Calculated properties

[harmonic transition-state theory on RPBE//rev-vdW-DF2] formation of Mo(NH₃)(PF₃)₂* and PF₃* from Mo(NH₃)(PF₃)₃* on the Mo/N-terminated (001) facet of β-phase Mo₂N (remark: a lower path, on which other bonds change too, may exist; only an estimate, as no saddle converged): log10 of the rate constant of the forward reaction in s⁻¹ at 200 °C = 8.5, log10 of the rate constant of the forward reaction in s⁻¹ at 300 °C = 9.2, log10 of the rate constant of the forward reaction in s⁻¹ at 400 °C = 9.7, common logarithm of the rate constant of the back reaction in s⁻¹ per site, at 300 °C and unit coverages = 8.8
[harmonic transition-state theory on RPBE//rev-vdW-DF2] reaction Ru(PhEt)(chd)* → Ru(cyclo[C(CHCH3)CHCHCHCHCH])(chd)* + H* on Ru(10-11), PhEt: ethylbenzene, chd: 1,3-cyclohexadiene (remark: an adsorbed state has a lower form, perhaps behind a barrier): log10 of the rate constant of the forward reaction in s⁻¹ at 200 °C = 5.6, log10 of the rate constant of the forward reaction in s⁻¹ at 300 °C = 6.9, log10 of the rate constant of the forward reaction in s⁻¹ at 400 °C = 7.9
[harmonic transition-state theory on rev-vdW-DF2] reaction AlH2(iPr-amd)* → AlH2* + iPr-amd* on Al-terminated Ni2Al3(10-11), iPr-amd: N,N'-diisopropylacetamidinate (remark: this method missed its lab check on barriers): log10 of the rate constant of the forward reaction in s⁻¹ at 200 °C = 2.6, log10 of the rate constant of the forward reaction in s⁻¹ at 300 °C = 4.5, log10 of the rate constant of the forward reaction in s⁻¹ at 400 °C = 5.9, common logarithm of the rate constant of the back reaction in s⁻¹ per site, at 300 °C and unit coverages = -0.5, log₁₀ of the surface reaction probability per collision from the gas phase at 300 °C = 0.0
[harmonic transition-state theory on rev-vdW-DF2] AlClI₃* dissociating to AlI₃* + Cl* on Al/Cu-terminated θ-CuAl₂(101) (remark: this method missed its lab check on barriers; the path may rise further; only an estimate, as no saddle converged; further bonds break past the saddle): log10 of the rate constant of the forward reaction in s⁻¹ at 200 °C = 10.3, log10 of the rate constant of the forward reaction in s⁻¹ at 300 °C = 10.7, log10 of the rate constant of the forward reaction in s⁻¹ at 400 °C = 11.0, common logarithm of the rate constant of the back reaction in s⁻¹ per site, at 300 °C and unit coverages = 5.0